Computed values

When the gas-phase reaction SiCl3(OH) → SiCl3 + OH is calculated with a collision-limit estimate on ωB97M-V//PBE0-D3(BJ) (remark: not checked against measurements), the log10 of an upper bound on the high-pressure rate constant in s⁻¹ (200 °C) is -41.9, the log10 of an upper bound on the high-pressure rate constant in s⁻¹ (300 °C) is -31.5 and the log10 of an upper bound on the high-pressure rate constant in s⁻¹ (400 °C) is -24.2.